At the r2SCAN+rVV10 level, the reaction Si2H6(g) → Si2H5* + H* (dissociative adsorption) at two bonded surface atoms (bare Si and bare Si) on otherwise H-covered Si(110) (1.25 nm² cell) shows a length of the new Si-Si bond in the product of 2.36 Å and a length of the new H-Si bond in the product of 1.50 Å. According to G0W0 from r2SCAN + r2SCAN relaxation energies, interstitial N in monoclinic HfO2 in P21/c (remark: a lower state may be missing; the host's gap may be too narrow; not converged with the cell's size; not checked against measurements) has a transition level above valence band (+3/+2) of 0.78 eV and a transition level above valence band (+2/+1) of 1.79 eV. According to HISS, As on Ga's site with added H near the interface of Al2O3 on As-terminated In0.5Ga0.5As(001) (in the In0.5Ga0.5As, 8.3 Å away from interface 1 with Al2O3, top (001) face, arsenic termination) (remark: one site in one model; one charge is only metastable; the passivant doesn't stay bonded at the defect; the same calculation in HSE06 missed its lab check) has a transition level above valence band of In0.5Ga0.5As (+1/0) of 1.02 eV and a transition level above valence band of In0.5Ga0.5As (+1/-1) of 0.92 eV. According to rev-vdW-DF2, the reaction Al(CH3)2* + IrCl(CO)3* → Al(CH3)2Cl* + Ir(CO)3* on Al/Ir-terminated IrAl(110) (remark: this method missed its lab check) has an activation barrier from the separately adsorbed reactants of 0.39 eV. According to DFT-r2SCAN, Na on In's site in bixbyite In2O3 in Ia-3 (charge 0, on the In site with 6 O at 2.13 to 2.23 Å) (remark: such values missed their lab check) has an initial-state O 1s binding-energy shift from the perfect crystal (mean over 2 atoms 2.2 Å from the defect's centre, the lower in value of 2 sorts there) of -0.46 eV, an initial-state O 1s binding-energy shift from the perfect crystal (mean over 2 atoms 2.2 Å from the defect's centre, the higher in value of 2 sorts there) of 1.63 eV, an initial-state O 1s binding-energy shift from the perfect crystal (mean over 2 atoms 2.3 Å from the defect's centre) of -0.76 eV, an initial-state O 1s binding-energy shift from the perfect crystal (mean over 2 atoms 3.7 Å from the defect's centre) of -0.17 eV and an initial-state O 1s binding-energy shift from the perfect crystal (mean over 2 atoms 4.2 Å from the defect's centre) of 0.39 eV. According to scalar-relativistic r2SCAN, an isolated pair of neutral Ag and Au atoms (lowest electronic state found, spin-unrestricted) has a net number of unpaired spins (1.8 Å apart) of 0.00, a net number of unpaired spins (2 Å apart) of 0.00, a net number of unpaired spins (2.2 Å apart) of 0.00 and a net number of unpaired spins (2.4 Å apart) of 0.00. According to DFT (LDA), antipolar orthorhombic (Pbca) HfO2 with Y on 12.5% of the cation sites and compensating vacancies on 3.12% of the O sites, with the dopants filling adjacent cation planes in turn, normal to the polar phase's a axis (unstrained Hf28Y4O62 supercell) (remark: not checked against measurements) has an energy relative to the polar Pca21 phase of -8.5 meV per formula unit. According to r2SCAN-D4//ωB97X-D3(BJ), the gas-phase reaction HCl + cyclo[NHSiH2NHSiH2] → NH2SiH2NHSiH2Cl (second reactant: a molecular model of a silazane ring of two Si; surface modeled: silicon nitride) (remark: not checked against measurements; a structure keeps a stray imaginary mode) has a reaction enthalpy at 298 K of -137.2 kJ/mol.